First-principles data

[r2SCAN meta-GGA] La3 O3 Sb1 (space group C2/m, #12), Ge_Sb, dopant: Ge, 25%: lattice parameter a = 14.02 Å, cell parameter along the b axis = 4.037 Å, unit-cell edge length c = 12.47 Å, ⟨d⟩ from the doped site to its 21 NNs = 3.793 Å, change in average atomic volume = -0.457 %
[r2SCAN meta-GGA] Al2 Rh1 Ru1 (space group Fm-3m, #225): lattice parameter a = 5.952 Å